Simulation summary

Formula	System	Functional	Remark	non-dissociative adsorption energy (negative if bound) [eV]
clean (0001) surface of ruthenium	tricarbonyl(1,3-cyclohexadiene)ruthenium adsorbed on a full inhibitor layer of bis(dimethylamino)dimethylsilane (bound by SiMe2(NMe2)2 → SiC6H17N2* + ½ H2; 1.9 per nm²), less one molecule per cell,, surface cell area 1.57 nm²	r2SCAN+rVV10	not checked against measurements	-3.84
clean (110) surface of tungsten	MoCl5 adsorbed on a full inhibitor layer of diethyl disulfide (bound by Et2S2 → 2 C2H5S*; 2.7 per nm²), less one molecule per cell,, surface cell area 1.48 nm²	r2SCAN+rVV10	not checked against measurements; the inhibitors move aside, over an unknown barrier	-6.82
amorphous Al2O3 with 7.2 OH per nm²	MoO2Cl2 adsorbed on a full inhibitor layer of (diethylamino)trimethylsilane (bound by SiMe3(NEt2) + H* → SiC3H9* + C4H11N; 2.7 per nm²), less one molecule per cell,, 1.11 nm² cell	HSE06-D3(BJ)//r2SCAN+rVV10	not checked against measurements; one patch of a glass that a learned potential made; the slab has a lower form	-1.26
methyl-functionalized amorphous SiO2 (model of SiOCH) with 2.8 Si-CH3/nm² and 1.4 OH/nm²	tricarbonyl(trimethylenemethane)ruthenium adsorbed on a full inhibitor layer of tris(dimethylamino)(methyl)silane (bound by SiMe(NMe2)3 + H* → SiC5H15N2* + C2H7N; 0.7 per nm²), surface cell area 1.45 nm²	rev-vdW-DF2//r2SCAN+rVV10	not checked against measurements; one patch of a glass that a learned potential made; the slab may have a lower form	-0.50
pristine TiN(100)	MoF6 adsorbed on a full inhibitor layer of butanethiol (bound by BuSH → C4H9S* + ½ H2; 5.6 per nm²), surface cell area 1.78 nm²	r2SCAN+rVV10	not checked against measurements; its electronic state is in doubt; the adsorbed precursor is ionized, so this holds only at about one per cell; the reference layer relaxed to a lower form	-0.91
β-Si3N4(0001) surface terminated with 6.0 OH nm⁻² and 6.0 NH nm⁻²	MoOF4 adsorbed, surface cell area 1.50 nm²	r2SCAN+rVV10	not checked against measurements; includes a surface proton's move; the slab has a lower form	-1.18
Si(100)-(2×1):H with one H per dimer atom	HfCl4 adsorbed on a full inhibitor layer of butylphosphonic acid (bound by BuPO3H2 + H* → PC4H10O3* + H2; 5.1 per nm²), surface cell area 1.18 nm²	optB88-vdW//r2SCAN+rVV10	not checked against measurements	-0.57
amorphous TiO2 with 4.1 OH per nm²	H2 adsorbed on a full inhibitor layer of acetic acid (bound by AcOH + OH* → C2H3O2* + H2O; 4.1 per nm²), 1.46 nm² cell	ωB97M-V//r2SCAN+rVV10	r2SCAN+rVV10 missed its lab check on layers' densities and losses; one patch of a glass that a learned potential made	-0.09